According to PBEsol, Ru3Co2Al5 [P2/m] has a lowest optical phonon at the zone centre (negative if imaginary) of 140.9 cm⁻¹, an electron-phonon coupling constant λ of 0.258 and an electrons' mean free path at 300 K of 10.58 nm.